Simulation summary

With MS0, we obtain for Fe2As2N3Br3 (space group No. 1) a largest spin moment on one atom of 3.490 μB.
Calculations on Y5Mo2O12 (space group C2/m) (+3% uniaxial strain along [100], other dimensions held) with hybrid DFT (HSE06) yield a largest spin moment on one atom of 0.349 μB.
With DFT (r2SCAN), we obtain for FeCuAl (space group No. 129) (spins up-up-down-down) a largest spin moment on one atom of 2.367 μB.
With AM05+SOC, we obtain for UWB4 (space group Cmmm) (remark: doubtful) a largest spin moment on one atom of 0.075 μB.
With hybrid DFT (HSE06), we obtain for TiMoS2Te2 (space group No. 187) (on the lattice of ZrMoS2Te2) a largest spin moment on one atom of 0.037 μB.
Calculations on Ca2CuWO6 (space group No. 12) (on the lattice of Sr2CuWO6) with DFT (r2SCAN) yield a largest spin moment on one atom of 0.669 μB.
With WC, we obtain for Rb4MoS4 (space group No. 215) (+1.2% shear strain between [110] and [001]) a largest spin moment on one atom of 1.417 μB.
With rev-vdW-DF2, we obtain for molybdenum(V) fluoride (MoF5) (space group No. 12) a largest spin moment on one atom of 0.815 μB.
With DFT (PBEsol), we obtain for CuBi2F8 (space group C2/m) a largest spin moment on one atom of 0.722 μB.
Calculations on MgNiO2 (space group P4/mmm) with hybrid DFT (HSE06) yield a largest spin moment on one atom of 1.745 μB.
With DFT-LDA, we obtain for Ca2VO3 (space group Immm) a largest spin moment on one atom of 2.422 μB.
Calculations on ZnMnAsO (space group P4/nmm) (spins parallel) with DFT (PBEsol) yield a largest spin moment on one atom of 3.825 μB, a density of states within about 0.4 eV of the Fermi level of 0.426 states/eV per atom and a spin polarisation near the Fermi level of 42.66 %.